rVV10 gives CBr4 [I-42m, #121] (under 3 GPa pressure) a mean electron effective mass of 0.87 m_e. DFT-HSE06 gives Ag3SO4F [P-43m, #215] a mean electron effective mass of 0.45 m_e. GLLB-SC gives monoclinic Y2O3 (under 10 GPa pressure) a mean electron effective mass of 1.20 m_e. DFT-r2SCAN predicts that AgCuHgSiS4 [I-4, #82] has a mean electron effective mass of 0.17 m_e. DFT-r2SCAN predicts that PbWO4 [I41/amd, #141] has a mean electron effective mass of 0.92 m_e. HSE06+D3 gives C3H12GaN [R3m, #160] (under 8 GPa pressure) (remark: doubtful) a mean electron effective mass of 1.53 m_e. DFT-r2SCAN predicts that YScGaN3 [Imm2, #44] has a mean electron effective mass of 0.39 m_e. r²SCAN+D3(BJ) predicts that C2H9N4O4As [Cc] (remark: doubtful) has a mean electron effective mass of 2.73 m_e. DFT-HSE06 gives Cs2TeCl4Br2 [I4/mmm] a mean electron effective mass of 0.62 m_e. DFT-PBEsol gives CsCuSe [P63/mmc] a mean electron effective mass of 0.08 m_e. rVV10 gives XeF2 [I4/mmm, #139] (-1.5% uniaxial deformation along [001]) a mean electron effective mass of 1.05 m_e. DFT-r2SCAN gives R-Nb2O5 [C2/m, #12] (+1.5% (100) biaxial strain, out-of-plane dimension fixed) a mean electron effective mass of 0.75 m_e. In the lab, Nb2O5 (α) shows an electron mass of 4 m_e (oxygen-deficient, n-type, Seebeck effect). mBJ predicts that CaF2 [Fm-3m] (+0.5% uniaxial strain along [111]) has a mean electron effective mass of 3.23 m_e. DFT-PBEsol predicts that SrPb4Se4S [Immm, #71] (-3% (100) biaxial strain, out-of-plane dimension fixed) has a mean electron effective mass of 0.21 m_e. DFT (LDA) predicts that C2H4N2Te2 [P21/c, #14] has a mean electron effective mass of 1.05 m_e. DFT-HSE06 gives Ta2SnO6 [C2/c] (-3% biaxial strain in the (010) plane) (remark: doubtful) a mean electron effective mass of 1.53 m_e. MS2 gives Sr2AlBiO6 [I4/m, #87] a mean electron effective mass of 0.35 m_e. SCAN predicts that CaCdOS [P63mc, #186] (+0.5% uniaxial deformation along [0001]) has a mean electron effective mass of 0.28 m_e. DFT-PBEsol gives PbBi2O6 [P-31m, #162] a mean electron effective mass of 0.37 m_e. HLE17 gives NiAs-type MgTe [P63/mmc] (+1% uniaxial strain along [1-100]) a mean electron effective mass of 0.31 m_e. DFT (LDA) gives B2Al3N4P [I-4m2, #119] a mean electron effective mass of 0.39 m_e. DFT-PBEsol gives Zn2SnGeP4 [C2, #5] (C2 ordering) (remark: doubtful) a mean electron effective mass of 0.09 m_e. rVV10 gives InAl3STe5 [Cm, #8] (remark: doubtful) a mean electron effective mass of 0.31 m_e. revTPSS gives MgCd3Hf4N8 [C2, #5] a mean electron effective mass of 0.45 m_e. r²SCAN+D3(BJ) gives Rb6GaBAs4 [C2, #5] (in the unit cell of Cs6GaBAs4) a mean electron effective mass of 0.36 m_e. rVV10 predicts that C8H2F4Se4 [C2/m, #12] (under 4.5 GPa pressure) (remark: doubtful) has a mean electron effective mass of 1.60 m_e. DFT-r2SCAN gives ordered Hf0.125Ti0.875O2 [P1, #1] (+2% strain along the [001] axis, no transverse cell relaxation) a mean electron effective mass of 2.00 m_e. optB88-vdW predicts that IrAsTe [Pca21] has a mean electron effective mass of 0.88 m_e. DFT-r2SCAN predicts that LaGaN2 [P3121] (-3.6% uniaxial strain along [0001]) (remark: doubtful: two programs disagree under PBEsol) has a mean electron effective mass of 1.14 m_e. r²SCAN+rVV10 predicts that InSbS2 [R3m, #160] (biaxially strained by +0.75% in the (0001) plane) (remark: doubtful) has a mean electron effective mass of 0.29 m_e. WC predicts that chalcopyrite MgSiN2 has a mean electron effective mass of 0.42 m_e. r²SCAN+rVV10 gives C10H14O4Pt [P-1, #2] (-2.4% (001) biaxial strain, out-of-plane dimension fixed) a mean electron effective mass of 2.37 m_e.